Calculated properties

K₂ZnC₂O₆ (R3̄m, no. 166) | HSE06, on the structure from r2SCAN, of the electrons alone, at long wavelengths | birefringence at the HSE06 level: 0.178 | refractive index n (HSE06): 1.616
KPt₅C₁₁N₁₁ (C2, no. 5) | HSE06, on the structure from r2SCAN, of the electrons alone, at long wavelengths | birefringence at the HSE06 level: 0.491 | refractive index n (HSE06): 1.776
KSb(BO3)2 (R-3) | HSE06, on the structure from r2SCAN, of the electrons alone, at long wavelengths | birefringence at the HSE06 level: 0.174 | refractive index n (HSE06): 1.637
KPt(CN)3 (C2) | HSE06, on the structure from r2SCAN, of the electrons alone, at long wavelengths | birefringence at the HSE06 level: 0.345 | refractive index n (HSE06): 1.638
RaCl₂O₄ (C2/m, no. 12) | HSE06, on the structure from r2SCAN, of the electrons alone, at long wavelengths | birefringence at the HSE06 level: 0.254 | refractive index n (HSE06): 1.659
Nb₂Hg₂O₆Se (Fd3̄m, no. 227) | HSE06, on the structure from r2SCAN, of the electrons alone, at long wavelengths | birefringence at the HSE06 level: 0.000 | refractive index n (HSE06): 2.514
CdZn(SCN)4 (C2) | HSE06, on the structure from r2SCAN, of the electrons alone, at long wavelengths | birefringence at the HSE06 level: 0.199 | refractive index n (HSE06): 1.501
MgHg(CO3)2 (R-3) | HSE06, on the structure from r2SCAN, of the electrons alone, at long wavelengths | birefringence at the HSE06 level: 0.232 | refractive index n (HSE06): 1.773
ferroelectric LiNbO3 (R3c) | HSE06, on the structure from r2SCAN, of the electrons alone, at long wavelengths | birefringence at the HSE06 level: 0.062 | refractive index n (HSE06): 2.140 [experiment: size of the birefringence 0.09 (single crystal, at 589 nm), refractive index 2.2 (at 1060 nm, 298 K)]
LaBeO(BO3) (P3) | HSE06, on the structure from r2SCAN, of the electrons alone, at long wavelengths | birefringence at the HSE06 level: 0.089 | refractive index n (HSE06): 1.876
KLuMgCN₂F₄ (Pnma, no. 62) | HSE06, on the structure from r2SCAN, of the electrons alone, at long wavelengths | birefringence at the HSE06 level: 0.249 | refractive index n (HSE06): 1.548
normal spinel ZnLi₂Cl₄ | HSE06, on the structure from r2SCAN+rVV10, of the electrons alone, at long wavelengths | birefringence at the HSE06 level: 0.000 | refractive index n (HSE06): 1.719